Crystal; Method; Result
(10-12) ruthenium grain boundary; r2SCAN (our DFT code, on a learned potential's structure, mesh ang: 28, transmission mesh ang: 130); resistance-area product 0.541 fΩ m²
chemisorbed O on 1 ML Tc/Pt(111) strained by +1%; the mean of r2SCAN and BEEF-vdW; "E_ad of O at 1/4 ML coverage -3.92 eV; energy to exchange the top two layers with adsorbed oxygen 0.62 eV/atom"
(100) twist grain boundary (Σ = 5) in copper decorated with O in void 2 and S in place of the tight-site atom; LDA (CP2K, on a learned potential's structure); resistance-area product 1.065 fΩ m²
P hopping along Si⁰-Si²⁺-O at a Si(110)/SiO2 interface, model E (entry 30: Si-Si 2.35 Å, Si-O-Si 138°); HSE06; "formation energy (reference: atom in c-Si) 4.82 eV; energy after the jump minus energy before -2.39 eV; migration barrier height ΔE_m 0 eV"
N hopping along Si¹⁺-Si¹⁺-O at a Si(111)/SiO2 interface, model B (entry 25: Si-Si 2.36 Å, Si-O-Si 134°); r2SCAN (VASP, relaxed, force limit: 0.02); migration barrier height ΔE_m 5.51 eV
O adsorbed on an Al/Rh/Al(111) sandwich structure strained by +2%; HSE06 (VASP, free layers: 2, k points: 12, layers: 4); "E_ad of O at 1/4 ML coverage -4.28 eV; adsorbate-induced work function change at 1/4 ML 0.30 eV"
second atomic configuration of a Σ = 13 (510) boundary in copper; r2SCAN; "grain boundary formation energy 1.065 J/m²; excess free volume 0.339 Å; resistance-area product 0.145 fΩ m²"
phosphorus replacing silicon at site 4 (surrounded by 1 Ni and 4 Si) in atomic plane 1 of sample 3 of an amorphous Ni0.50Si0.50 contact on silicon; r2SCAN (our DFT code, on VASP's structure); "bulk-to-site segregation energy -0.68 eV; electron SBH shift -0.321 eV"
Σ11(113) GB in Ir with interstitial P (site 1) and substitutional H (compressed site); LDA (VASP, on a learned potential's structure, mesh ang: 32); "E_seg per defect -0.95 eV; grain boundary formation energy -1.89 J/m²"
sample 9 of the junction between Si0.5Ge0.5 and amorphous Ti0.50(Si,Ge)0.50 with Al in place of Ge (atomic layer 1, site 4, first coordination shell: 3 Ti, 2 Ge, 1 Si); r2SCAN (VASP, relaxed, k points: 4); "bulk-to-site segregation energy -0.42 eV; electron SBH shift 0.190 eV; ΔV on dopant incorporation -0.473 Å³"
arsenic replacing silicon at site 3 (surrounded by 4 Co and 2 Si) in atomic plane 1 of sample 2 of an amorphous Co0.50Si0.50 contact on silicon; r2SCAN; "ΔV on dopant incorporation 3.87 Å³; energy remaining after the dopant is removed 0.00040 eV; residual volume change after dopant removal (absolute value) 0.16 Å³"
Ge jump along the O-Si⁴⁺-O unit around site 8 (Si-O-Si bond angles of 127° and 136°) in model D of the Si(110)-SiO2 interface; r2SCAN (CP2K, relaxed, arrangements: 3, cutoff ry: 1400); formation energy (reference: atom in c-Si) 2.88 eV
B_Si defect coordinated to 2 Ge and 2 Si at site 1 in plane 2 of Si0.5Ge0.5/a-Ti0.33(Si,Ge)0.67 junction sample 2; r2SCAN; "ΔV on dopant incorporation -10.7 Å³; energy remaining after the dopant is removed -0.0010 eV; residual volume change after dopant removal (absolute value) 0.18 Å³"
tellurium atom moving along the As–Si⁴⁺–CH2 linkage, with arsenic in place of one oxygen atom and CH2 in place of another, in model E of amorphous SiO2 (around site 31, Si–O–Si bond angles of 120° and 120°); HSE06; "formation energy (reference: atom in c-Si) -1.74 eV; energy after the jump minus energy before 1.56 eV; migration barrier height ΔE_m 3.54 eV"
oxygen adsorbed on Co(0001) after dosing 30 L O2 at 400 K; kinetic Monte Carlo on r2SCAN (VASP); oxygen coverage 0.34 ML
(10-14) grain boundary in ruthenium with oxygen occupying interstitial position 1; r2SCAN (VASP, on a learned potential's structure, cutoff ev: 450, mesh ang: 32, semicore: True); E_seg per defect -2.53 eV
P_Si at the a-Ti0.33Si0.67/Si contact (plane 5, site 1, 4 Si neighbours, sample 1); HSE06 + SOC; "bulk-to-site segregation energy -0.52 eV; electron SBH shift -1.149 eV"
boron replacing silicon at site 3 (surrounded by 4 Ti and 2 Si) in atomic plane 1 of sample 14 of an amorphous Ti0.50Si0.50 contact on silicon; r2SCAN (VASP, relaxed); "bulk-to-site segregation energy 0.61 eV; electron SBH shift 0.100 eV; ΔV on dopant incorporation -5.92 Å³"
a Σ5(310) grain boundary in Mo with S for its roomy atom, in a 2-fold cell; r2SCAN (our DFT code, on a learned potential's structure, mesh ang: 32); E_seg per defect -1.86 eV
interfacial gallium migration via the Si⁰-Si²⁺-O route in Si(001)/SiO2 (structural model A, entry 32, d_Si-Si = 2.36 Å, θ_Si-O-Si = 142°); HSE06 (VASP, on relaxed structures); formation energy (reference: atom in c-Si) 2.70 eV
Si diffusion step in model A of non-crystalline SiO2 (O-Si⁴⁺-O route around site 40, Si-O-Si bridges at 128° and 128°); r2SCAN (CP2K, relaxed, arrangements: 8, force limit: 0.025); formation energy (reference: atom in c-Si) 4.86 eV
a Σ17(223) grain boundary in Cu with S for its roomy atom; HSE06 (VASP, on a learned potential's structure, coarse mesh); E_seg per defect -0.0100 eV
a Σ27(552) grain boundary in Mo, second form, with its roomy atom taken out; r2SCAN (our DFT code, on a learned potential's structure, mesh ang: 32); "E_seg per defect -0.582 eV; grain boundary formation energy 3.503 J/m²"
antimony replacing silicon at site 1 (surrounded by 2 Pt and 2 Si) in atomic plane 1 of sample 2 of an amorphous Pt0.50Si0.50 contact on silicon; r2SCAN (our DFT code, on VASP's structure, k points: 4, spin orbit: False); "bulk-to-site segregation energy -0.85 eV; electron SBH shift -0.102 eV"